Computed values

[LAK ΔSCF on r²SCAN geometries] W(110)/a-SiO2/W(110) stack with 1.8 extra O atoms per nm², O atom (bonded to 1 Si at 1.66 Å and 3 W at 2.12 to 2.34 Å; 2.8 Å from the defect's centre; 1.5 Å outside the electrode's outer plane) at interstitial O (1.2 Å outside the electrode's outer plane) in a stack (remark: atoms' shifts narrowly missed their lab check; one small model of the interface; the stack has a lower, rebuilt form): O 1s chemical shift relative to the same atom in the absence of the defect = -0.13 eV
[r²SCAN+rVV10] ZrO2:Sn (6.25 cat%) in the monoclinic P21/c phase, lattice-matched to the polar phase's (111) plane under -2% biaxial strain, own minimum-energy orientation, cation disorder from a single Zr30Sn2O64 SQS (remark: the monoclinic phase is strongly distorted): mean Z* of Sn = 4.47 e, mean Z* of Zr = 5.32 e, mean Z* of O = -2.63 e
[ωB97M-V with measured sublimation enthalpies and rev-vdW-DF2's formation energy of the solid] reaction Ti(CH3)Cl3(g) + 2/3 Si3H8(g) → TiSi2(s) + 2/3 H2(g) + CH4(g) + 3 HCl(g) (remark: this method missed its lab check): enthalpy change of the reaction at 298 K = -0.11 eV
[r²SCAN+rVV10] monoclinic (P21/c) Hf0.5Zr0.5O2 with Tb on 18.8% of the cation sites and compensating vacancies on 4.69% of the O sites, stress-free, one quasi-random Hf13Zr13Tb6O61 cell (remark: not checked against measurements; the polar phase is strongly distorted; a more distorted form of the stress-free polar phase is lower): ΔE vs. Pca2_1 = -5.4 meV per formula unit
[DFT-r2SCAN] zinc-blende GaAs (F-43m), C on As's site next to S on As's site, charge 0: average Bader charge of 2 As atoms 4.4 Å from the defect center = -0.68 e, average Bader charge of 2 As atoms 5.2 Å from the defect center = -0.68 e, average Bader charge of 2 Ga atoms 5.8 Å from the defect center = 0.66 e, Bader atomic charge at a single As site (distance to defect centre: 5.9 Å) = -0.67 e, average Bader charge of 2 Ga atoms 6.4 Å from the defect center = 0.66 e
[transition-state theory on r²SCAN+rVV10] individual cobalt atom adsorbed on the (111) surface of iridium under an equibiaxial compressive strain of 3% (remark: not checked against measurements; only a scale, as the barrier is under 3 kT): hopping rate per path in the easiest direction at 400 °C = 1.2e+11 s⁻¹
[r²SCAN ΔSCF on r²SCAN+rVV10 geometries] clean Co(0001) surface, O atom (bonded to C, and to 3 Co of the surface) of intact adsorbed butanal, surface coverage 1.19 nm⁻² (remark: its lab check passed, but had no case like this): O 1s binding energy (referenced to the Fermi level, calibrated to one measured line) = 531.32 eV
[r²SCAN+rVV10] substitutional F at a non-bridging O site bonded to one Si, near the interface of amorphous SiO2 on single-layer MoS2, 1.5 Å from interface 1 on the amorphous SiO2 side (remark: one site in one model; shallow levels aren't counted): q (stable for all EF in the 1L-MoS2 gap) = 0.00 e
[RPBE] WC (P-6m2), structure type WC, uniaxial strain ⊥ (11-20), laterally clamped: true stress at 18% elongation = 65.2 GPa, true stress at 21% elongation = 68.4 GPa, true stress at 24% elongation = 70.3 GPa, true stress at 27% elongation = 70.9 GPa, true stress at 30% elongation = 70.4 GPa, true stress at 33% elongation = 69.2 GPa
[DFT-HSE06] near-interface H interstitial at Al2O3 on Al0.25Ga0.75N(0001), amorphous Al2O3 side of interface 1, 4.8 Å in, Al0.25Ga0.75N Ga face (0001), bonds to 1 O when q = +1, to 1 Al when q = -1 (remark: one site in one model; a metastable level; the H stays a proton, with its electrons on the stack's own atoms; this method missed its lab check): defect transition level (0/-1) above EV of Al0.25Ga0.75N = 1.87 eV, energy from the 0/-1 defect transition level up to the Al0.25Ga0.75N CBM = 1.84 eV, trap energy ET − EV for the 0/-1 transition, with respect to the a-Al2O3 valence band = 2.48 eV, CTL (0/-1) depth below the a-Al2O3 CBM = 2.95 eV
[r²SCAN+rVV10] H-passivated 4H-SiC(000-1), one H on each outermost C, after 6.1 O per nm² have been taken up, lateral cell area of 0.98 nm² (remark: a rebuilt layer, which a real surface needn't reach; on the hexagonally stacked one of this polytype's two terraces; this coverage is unstable against its neighbours, or a lower structure was missed): mean Bader charge of added O bonded to 1 C and 1 Si = -1.40 e, mean O-Si bond length for added O bonded to 1 C and 1 Si = 1.645 Å, avg. O–C bond length, added O coordinated by 1 C and 1 Si atoms = 1.436 Å
[r²SCAN molecular dynamics] Si0.5Ge0.5(100) (2×1), H-capped on every dimer atom, with 3.3 nm⁻² of extra O added, recoil ejection of SiHO from the surface, Si at z_top − 1.36 Å (z_top = highest atom), SiHO kicked as one unit along the outward normal with its shared ligands, bonded to the surface via 1 Si-Ge, 1 Si-O and 1 O-Si, A = 1.22 nm², T = 0 K, 11.79 eV recoil, single trajectory: largest force drawing SiHO back toward the surface = 7.49 eV/Å, outward normal displacement Δz of SiHO at the force maximum = 0.620 Å, SiHO desorption angle, measured from the normal as it comes clear = 19 deg, lateral KE of the ejected SiHO as it comes clear = 0.08 eV, rotational and vibrational kinetic energy of SiHO on leaving the surface = 0.46 eV, slab KE as the SiHO fragment clears the surface = 2.41 eV
[r²SCAN ΔSCF on r²SCAN+rVV10 geometries] TaN(100) (cubic, clean, distorted), surface Ta atom (bonded to 5 N, and to N of the adsorbate; 0.6 Å below the adsorbate-free surface's top heavy atom) beside intact adsorbed pyrrole, surface coverage 0.65 nm⁻² (remark: its lab check passed, but had no case like this; the thin slab distorts; the surface is metastable, as it has a lower form; the slab is probably too thin, so it may be 0.4 eV off; its calibration, in a metal, may not carry over): Ta 4f7/2 binding energy (referenced to the Fermi level, calibrated to one measured line) = 23.88 eV
[RPBE//rev-vdW-DF2] the reaction SiCl4* → SiCl3* + Cl* on Ni-terminated δ-Ni2Si(100) (axes b < a < c) precovered with 22.9 Ni per nm², 1.05 nm² cell (remark: the saddle is mainly another motion than the bond's breaking; further bonds break past the saddle; the reactant is unbound in this method, so this means little): energy barrier for the surface reaction from the adsorbed initial state = 0.26 eV
[optB88-vdW on rev-vdW-DF2 geometries] hexagonal La2O3, clean (0001) surface, ordered monolayer of the carboxylic acid C9H18O2 (R-COOH → RCOO* + H*, R = octyl, H* on a surface anion), areal density 2.99 nm⁻², 2-molecule supercell (remark: this kind of calculation missed its lab check; such changes were mostly too negative; includes a rearrangement of the surface): ΔΦ (vacuum level shift, no band bending) = -0.83 eV
[DFT-r2SCAN] C-type Sc2O3, F_O, spin-polarized, total moment 0 μB at charge state +1 and 1 μB at charge state 0: mass-weighted displacement ΔQ between charge states +1 and 0 = 2.02 amu^½ Å, peak atomic displacement for the +1/0 charge-state pair = 0.17 Å
[optB88-vdW//rev-vdW-DF2] N(CH3)2 at Al-terminated TiAl(110) (γ phase) precovered by 8.8 C per nm², simulation cell of 1.37 nm² in the surface plane (remark: the same calculation in rev-vdW-DF2 missed its lab check on clean surfaces; the surface itself rearranges; the layer rearranges into a lower form than its reference; an adsorbed state may be short-lived; may include a further rebuilding of the surface; the layer is metastable): formation energy E_f with respect to gaseous CH4, NH3 and H2 = -0.17 eV, change in adsorption energy relative to the clean surface (positive = weaker binding) = -0.98 eV
[TASK on r²SCAN geometries] SiGe (F-43m) with Be on 3.12% of the Ge sites (7.3×10²⁰ cm⁻³), ordered alloy, periodic array of neutral dopants, at the undoped r2SCAN lattice, no spin-orbit coupling (remark: the same calculation in HSE06 missed its lab check): theoretical energy gap change due to doping, between the band edges of host character = -0.105 eV
[ωB97X-D3(BJ)] the gas-phase ligand exchange SiH(CH3)2(N(CH3)2) + SiH4 → SiH2(CH3)(N(CH3)2) + SiH3CH3: length of the reacting Si–C bond in the first reactant = 1.87 Å, Mayer bond order (MBO) of the reactive Si–C bond in the first reactant = 1.12, Hirshfeld partial charge on the Si atom of the first reactant = 0.39 e, Si–H bond length (reacting bond, second reactant) = 1.48 Å, Mayer bond index for the Si-H bond that reacts in the second reactant = 0.96, charge on the silicon centre in the second reactant by Hirshfeld partitioning = 0.29 e
[DFT-HSE06] α-Al2O3, H_i–Hf_Al pair, charge +1, spin 1/2, about C1 symmetry, nucleus: O with 4 Al at 1.88 to 2.00 Å and 1 H at 2.03 Å, 2.03 Å from the atom with the most spin, mean of 2 alike (remark: this charge is never the stable one): integrated p spin density inside the atomic PAW sphere = 0.041 electrons
[ωB97M-V/C-PCM//B3LYP-D4] Ge-H scission by NH2O⁻ (aq., Ge(SiH3)3-H cluster for SiGe), with 3 extra explicit water molecules and 1 M etchant, via an associative route (remark: this method missed its lab check): Gibbs energy change ΔG for forming the prereaction complex from the separated reactants at 25 °C = 30.0 kJ mol⁻¹, ΔG_TS1 relative to the sum of the isolated reactants (Ge–O bond making, T = 25 °C) = 96.0 kJ mol⁻¹, Gibbs energy of the addition intermediate at 25 °C measured from the isolated reactants = 80.1 kJ mol⁻¹, free energy of the second transition state (Ge–H bond breaking and hydrogen transfer) with respect to the isolated reactants at 25 °C = 125.1 kJ mol⁻¹, Gibbs free energy change from the separated reactants to the product complex at 25 °C = 39.7 kJ mol⁻¹
[ωB97M-V/SMD//B3LYP-D4] cleavage by HF with H3PO4 of the Si–O bond of Si(NH2)2(OH)–OSiH3, a silicon oxynitride cluster, in aqueous medium, extra explicit H2O: 3, etchant: 1 mol/L, preassociated, mechanism: associative (remark: this method missed its lab check; the change with temperature is unreliable; probably overstates the barrier, as another protonated group would leave first): Gibbs free energy barrier at 80 °C (largest rise from the reactants or any preceding minimum, including off-path minima) = 63.0 kJ mol⁻¹, decadic logarithm of the Eyring–Polanyi rate per bond in s⁻¹ at 80 °C with the pre-formed etchant complex at 1 mol dm⁻³ = 3.5, Gibbs free energy barrier at 160 °C (largest rise from the reactants or any preceding minimum, including off-path minima) = 64.5 kJ mol⁻¹, decadic logarithm of the Eyring–Polanyi rate per bond in s⁻¹ at 160 °C with the pre-formed etchant complex at 1 mol dm⁻³ = 5.2
[rev-vdW-DF2] bare Mo(110), band of the Mo-C stretch of CH bonded to two C and Mo (mixed with the symmetric Mo-C stretch of CH bonded to two C and two Mo; one mode per cell) at the reacting site after the step C5H5* → C5H4* + H* (earlier: Cp is adsorbed alone), 1.1 nm² cell (remark: such values missed their lab check in r2SCAN+rVV10; the product may have lower forms): harmonic vibrational frequency = 338 cm^-1
[rev-vdW-DF2] reaction TiCpCl3* → TiCpCl2* + Cl* on Si/Ti-terminated Ti5Si3(0001) (remark: this method puts whole depositions too far uphill; the program warned about an electronic state; an adsorbate's ring lies on the surface, and has nearly left its metal): surface reaction energy ΔE, each adsorbate in its own cell = -2.63 eV
[transition-state theory with Eckart tunneling on ωB97M-V//ωB97X-D3(BJ)] gas-phase ligand-exchange reaction ReF6 + BH3 → ReHF5 + BH2F (remark: not checked against measurements; strong spin-orbit coupling is left out): log10 of the high-pressure-limit rate constant (cm³ molecule⁻¹ s⁻¹) at 100 °C = -17.3, log10 of the high-pressure-limit rate constant (cm³ molecule⁻¹ s⁻¹) at 200 °C = -16.3, log10 of the high-pressure-limit rate constant (cm³ molecule⁻¹ s⁻¹) at 300 °C = -15.6, log10 of the high-pressure-limit rate constant (cm³ molecule⁻¹ s⁻¹) at 400 °C = -15.1
[HSE06 on r²SCAN geometries] amorphous indium gallium oxide with an atomic In:Ga ratio of 1:5, Ga atom (bonded to 5 O; 3.82 Å from the defect) at an O vacancy holding one H (charge +1; as H on metal; the missing O was bonded to 3 Ga; nearest metals Ga at 1.9 Å, Ga at 2.1 Å, Ga at 2.4 Å, Ga at 3.4 Å and Ga at 3.6 Å) (remark: such values missed their lab check; a learned potential made the glass; includes a lasting rearrangement of the glass): ⁷¹Ga quadrupolar coupling constant C_Q = 12.0 MHz
[r²SCAN+rVV10] Si40O40N18C10H14 model of amorphous SiOCN with 11 at.% hydrogen, reaction Si-C + HBr → Si-Br + H-C of one molecule with one Si-C bond, at one 1.98 Å bond picked for a low transition state and for a low product, with the attacked Si bonded to 2 O, 1 N and 1 C, and the leaving C to 2 H and 2 Si at angles of 97°, 109° and 140° to the bond, in the product (remark: the glass is a bond-switching model): Bader effective charge of the Si being attacked = 3.10 e, Bader charge of the leaving carbon = -0.79 e, AIM charge on the bromine atom from the reactant molecule = -0.69 e, Bader effective charge of the H atom that undergoes transfer = 0.05 e
[r²SCAN+rVV10 with HSE06 band edges] ordered GeSe0.25S0.75 (P-1), Sb_S, ordered alloy, 2i site 3-fold coordinated by Ge, average bond length 2.44 Å, elemental reservoirs (remark: not checked against measurements): defect formation energy with EF halfway between the VBM and CBM = 1.56 eV, favoured charge state with the Fermi energy at the middle of the band gap = -1 e
[DLPNO-CCSD(T)/CBS//B3LYP-D4 plus ωB97M-V/SMD solvation] HCl + Sn(OH)3(NHSnF3) reaction yielding SnF3Cl + Sn(OH)3(NH2) in water, solutes in molecular (undissociated) form, 1 M in pure water, implicit solvation only (remark: checked against only a few measurements): ΔG_rxn at 25 °C = -43.5 kJ mol⁻¹
[LC-ωPBE-D3(BJ)/SMD//B3LYP-D4] Si–N bond cleavage in Si(NH2)2(OH)-N(SiH3)2 (a silicon nitride cluster model) by HF2⁻ with NH4⁺ in aqueous solution, extra explicit H2O: 3, etchant: 1 mol/L, preassociated, mechanism: associative (remark: this method missed its lab check; probably overstates the barrier, as another protonated group would leave first; another path, with a much lower barrier, may be taken instead; ωB97M-V's Si-N barriers are far below those from measured etch rates): effective activation Gibbs energy at 25 °C (maximum rise above the lowest preceding minimum, reactants included) = 81.4 kJ mol⁻¹, decadic logarithm of the Eyring–Polanyi rate per bond in s⁻¹ at 25 °C with the pre-formed etchant complex at 1 mol dm⁻³ = -1.5
[B3LYP-D4/C-PCM] W-O bond breaking by HF(aq) in WO3 modeled as a WO2(OH)-OWO2OH cluster, 3 additional explicit water molecules, 1 M etchant, pathway in which the metal first binds the incoming group (remark: this method missed its lab check; the metal has fewer neighbors than in many solids, so may react far more easily than its film; the metal may hold too few waters; ωB97M-V's barriers on metals are below measured ones; forms with a further bridge, which can be much lower, were left out): free-energy increase ΔG at 25 °C between the two states identified by ωB97M-V as setting the barrier = 40.5 kJ mol⁻¹
[transition-state theory on HSE06//r²SCAN+rVV10 with r²SCAN+rVV10's prefactor] Pd/1T-PtS2 monolayer (single adatom) (remark: the same calculation in r2SCAN+rVV10 missed its lab check on barriers; only a scale, as the barrier is under 3 kT): hopping rate per path in the easiest direction at 25 °C = 5.1e+11 s⁻¹, hopping rate per path in the easiest direction at 100 °C = 5.8e+11 s⁻¹, hopping rate per path in the easiest direction at 250 °C = 6.7e+11 s⁻¹, hopping rate per path in the easiest direction at 400 °C = 7.2e+11 s⁻¹